Calculated properties

orthorhombic Bi2S2AtI [Pmm2, no. 25] / r²SCAN+rVV10 / electron effective mass m*: 0.25 m0